Calculated properties

| crystal | space group | method | result |
|---|---|---|---|
| NiCr2O4 | Ima2 | r²SCAN+U | nearest-neighbour bond length d(Cr–O) 1.97 Å; nearest-neighbour bond length d(Ni–O) 1.97 Å |
| monoclinic TlReOCl$_{4}$ | #12 | r²SCAN+rVV10 | nearest-neighbour bond length d(Re–O) 1.86 Å; nearest-neighbour bond length d(Re–Cl) 2.34 Å; nearest-neighbour bond length d(Tl–Cl) 3.17 Å |
| brownmillerite Ba$_{2}$In$_{2}$O$_{5}$ | - | DFT-r2SCAN | nearest-neighbour bond length d(In–O) 2.04 Å; nearest-neighbour bond length d(Ba–O) 2.65 Å |
| hexagonal Nb$_{5}$Ge$_{3}$B | #193 | DFT-r2SCAN | nearest-neighbour bond length d(Nb–B) 2.31 Å; shortest Nb–Nb distance 2.66 Å; nearest-neighbour bond length d(Nb–Ge) 2.71 Å |
| alpha-GeTe | - | r²SCAN+rVV10 | nearest-neighbour bond length d(Ge–Te) 2.81 Å |
| monoclinic TiO | - | DFT-r2SCAN | nearest-neighbour bond length d(Ti–O) 1.98 Å |
| orthorhombic SrZrO$_{3}$ | #63 | DFT-r2SCAN | nearest-neighbour bond length d(Zr–O) 2.09 Å; nearest-neighbour bond length d(Sr–O) 2.51 Å |
| orthorhombic BaAg$_{5}$In | #62 | DFT-r2SCAN | shortest Ag–Ag distance 2.82 Å; nearest-neighbour bond length d(Ag–In) 2.84 Å; nearest-neighbour bond length d(Ba–Ag) 3.31 Å |
| tetragonal Ta$_{3}$Mo$_{3}$N$_{4}$ | #99 | DFT-r2SCAN | nearest-neighbour bond length d(Mo–N) 2.13 Å; nearest-neighbour bond length d(Ta–N) 2.17 Å |
| hexagonal Fe$_{3}$GeTe$_{2}$ | #194 | r²SCAN+rVV10 | nearest-neighbour bond length d(Fe–Ge) 2.33 Å; shortest Fe–Fe distance 2.42 Å; nearest-neighbour bond length d(Fe–Te) 2.61 Å |
| orthorhombic La$_{3}$Mg$_{2}$Au$_{3}$Tl | #38 | DFT-r2SCAN | nearest-neighbour bond length d(Mg–Au) 2.76 Å; nearest-neighbour bond length d(Au–Tl) 3.04 Å; nearest-neighbour bond length d(La–Au) 3.12 Å |
| orthorhombic YSeBr | #59 | r²SCAN+rVV10 | nearest-neighbour bond length d(Y–Br) 2.81 Å; nearest-neighbour bond length d(Y–Se) 2.83 Å |
| C2H6Ag2N12 | C2/c | r²SCAN+rVV10 | nearest-neighbour bond length d(N–H) 1.02 Å; shortest N–N distance 1.28 Å; nearest-neighbour bond length d(C–N) 1.34 Å; nearest-neighbour bond length d(Ag–N) 2.23 Å |
| tetragonal BaSr$_{3}$Pt | #107 | r²SCAN+rVV10 | nearest-neighbour bond length d(Sr–Pt) 2.96 Å; nearest-neighbour bond length d(Ba–Pt) 3.02 Å |
| rhombohedral Sc$_{2}$GeI$_{2}$ | #166 | r²SCAN+rVV10 | nearest-neighbour bond length d(Sc–Ge) 2.73 Å; nearest-neighbour bond length d(Sc–I) 2.99 Å |
| monoclinic ZnIn$_{2}$SeS$_{3}$ | #10 | r²SCAN+rVV10 | nearest-neighbour bond length d(Zn–S) 2.33 Å; nearest-neighbour bond length d(Zn–Se) 2.42 Å; nearest-neighbour bond length d(In–S) 2.45 Å |
| tetragonal GaIrO$_{4}$ | #109 | DFT-r2SCAN | nearest-neighbour bond length d(Ir–O) 1.93 Å; nearest-neighbour bond length d(Ga–O) 1.94 Å |
| triclinic C$_{14}$H$_{9}$F$_{3}$N$_{3}$ | #2 | r²SCAN+rVV10 | nearest-neighbour bond length d(C–H) 1.08 Å; nearest-neighbour bond length d(C–N) 1.32 Å; nearest-neighbour bond length d(C–F) 1.33 Å; shortest N–N distance 1.36 Å |
| orthorhombic Bi$_{2}$FeSbO$_{8}$ | #65 | DFT-r2SCAN | nearest-neighbour bond length d(Fe–O) 1.92 Å; nearest-neighbour bond length d(Sb–O) 1.99 Å; nearest-neighbour bond length d(Bi–O) 2.21 Å |
| monoclinic Cu$_{3}$V$_{2}$O$_{9}$(O$_{2}$) | #12 | DFT-r2SCAN | shortest O–O distance 1.20 Å; nearest-neighbour bond length d(V–O) 1.65 Å; nearest-neighbour bond length d(Cu–O) 1.82 Å |
| Cu2InAlS4 | I-4 | DFT-r2SCAN | nearest-neighbour bond length d(Al–S) 2.27 Å; nearest-neighbour bond length d(Cu–S) 2.30 Å; nearest-neighbour bond length d(In–S) 2.48 Å |
| triclinic SrSi$_{7}$P$_{10}$ | #1 | DFT-r2SCAN | nearest-neighbour bond length d(Si–P) 2.19 Å; nearest-neighbour bond length d(Sr–P) 3.36 Å |
| rhombohedral AlVF$_{6}$ | #148 | r²SCAN+U | nearest-neighbour bond length d(Al–F) 1.80 Å; nearest-neighbour bond length d(V–F) 1.94 Å |
| tetragonal CaIrSn | #129 | r²SCAN+rVV10 | nearest-neighbour bond length d(Ir–Sn) 2.68 Å; nearest-neighbour bond length d(Ca–Ir) 3.09 Å |
| tetragonal CaRu$_{2}$As$_{2}$ | #139 | DFT-r2SCAN | nearest-neighbour bond length d(Ru–As) 2.41 Å; nearest-neighbour bond length d(Ca–As) 3.26 Å |
| langasite-type Sr$_{3}$Fe$_{3}$NbSi$_{2}$O$_{14}$ | - | r²SCAN+U | nearest-neighbour bond length d(Si–O) 1.60 Å; nearest-neighbour bond length d(Fe–O) 1.87 Å; nearest-neighbour bond length d(Nb–O) 1.99 Å; nearest-neighbour bond length d(Sr–O) 2.50 Å |
| fluoro-tremolite Ca$_{2}$Mg$_{5}$Si$_{8}$O$_{22}$F$_{2}$ | - | DFT-r2SCAN | nearest-neighbour bond length d(Si–O) 1.59 Å; nearest-neighbour bond length d(Mg–O) 2.01 Å; nearest-neighbour bond length d(Mg–F) 2.02 Å; nearest-neighbour bond length d(Ca–O) 2.32 Å |
| beta-NiC$_{2}$O$_{4}$ | - | r²SCAN+U | nearest-neighbour bond length d(C–O) 1.25 Å; nearest-neighbour bond length d(Ni–O) 1.98 Å |
| hexagonal perovskite barium nickelate | - | DFT-r2SCAN | nearest-neighbour bond length d(Ni–O) 1.87 Å; nearest-neighbour bond length d(Ba–O) 2.83 Å |
| NiFe5O8 | R-3m | DFT-r2SCAN | nearest-neighbour bond length d(Fe–O) 1.88 Å; nearest-neighbour bond length d(Ni–O) 2.05 Å |
| rhombohedral Sr$_{2}$P$_{2}$Se$_{6}$ | #148 | r²SCAN+rVV10 | nearest-neighbour bond length d(P–Se) 2.19 Å; nearest-neighbour bond length d(Sr–Se) 3.12 Å |
| orthorhombic Bi$_{2}$O$_{2}$S | #58 | DFT-r2SCAN | nearest-neighbour bond length d(Bi–O) 2.21 Å; nearest-neighbour bond length d(Bi–S) 3.00 Å |